| Compound | Symmetry | Theory | Bulk modulus [GPa] |
|---|---|---|---|
| ZnMn2SnO6 | R3 | r²SCAN+U | 173 |
| tetragonal Rh2RuFe | P4/mmm | DFT-r2SCAN | 256 |
| monoclinic Ni5O8 | C2/m | r²SCAN+U | 170 |
| rhombohedral FeSiP3O11 | R-3c | r²SCAN+U | 53 |
| orthorhombic ZrCu2Rb2Te4 | C222 | r²SCAN+rVV10 | 28 |
| hexagonal GaNbTi | P63/mmc | DFT-r2SCAN | 154 |
| BaMgSb2 | I4/mmm | r²SCAN+rVV10 | 39 |
| YScZnAl | F-43m | DFT-r2SCAN | 73 |
| trigonal Au2Pd2Mo | P-3m1 | DFT-r2SCAN | 175 |
| Cs2Zn(SO4)2·6H2O Tutton's salt | - | DFT-r2SCAN | 27 |
| monoclinic InN2H5F2 | P21/c | r²SCAN+rVV10 | 44 |
| tetragonal NpLi4O5 | I4/m | DFT-r2SCAN | 91 |
| α-Rb2C2O4 | - | DFT-r2SCAN | 26 |
| cubic Mn5CuS8 | F-43m | DFT-r2SCAN | 77 |
| Sc2AuGa3 | P3m1 | DFT-r2SCAN | 96 |
| monoclinic GaN5O14 | C2 | r²SCAN+rVV10 | 20 |
| Pd(BF4)2 | C2/m | r²SCAN+rVV10 | 24 |
| monoclinic Ta2CoZn2O8 | C2/c | r²SCAN+U | 153 |
| triclinic CoLa2CaO6 | P-1 | r²SCAN+U | 140 |
| cubic Cu7Ir | Fm-3m | DFT-r2SCAN | 187 |
| hexagonal Ni2AsTe2 | P63/mmc | r²SCAN+rVV10 | 42 |
| tetragonal Ga5PdRh4 | P4/mmm | DFT-r2SCAN | 195 |
| CdZrF6 | Fm-3m | DFT-r2SCAN | 75 |
| CuZr2Se4 | Fd-3m | DFT-r2SCAN | 80 |
| tetragonal Sn4Ag3ScSr2 | P-4m2 | DFT-r2SCAN | 57 |
| Sr6PdN | C2/m | r²SCAN+rVV10 | 20 |
| monoclinic RhGeSe4 | C2/m | r²SCAN+rVV10 | 60 |
| orthorhombic Ga3Zn3Hf2 | Pmmm | DFT-r2SCAN | 118 |
| cubic IrNiSi | F-43m | DFT-r2SCAN | 233 |
| HfZrRh2 | Cmcm | DFT-r2SCAN | 181 |
| tetragonal AgPt2Zr2 | P4/mbm | DFT-r2SCAN | 158 |
| LaMgRhIn3 | Pmma | DFT-r2SCAN | 75 |